rev-vdW-DF2 predicts that SiH2Cl2 adsorbed on Ru/Si-terminated CsCl-type RuSi(110) precovered with 6.2 CO per nm² (0.97 nm² cell) has a d(Si_ads–Ru_surf), shortest of 2.44 angstrom, a d(H_ads–Ru_surf), shortest of 1.70 angstrom, a length of the Cl–Si bond in the adsorbed state of 2.08 angstrom and a length of the Si–H bond in the adsorbed state of 1.73 angstrom.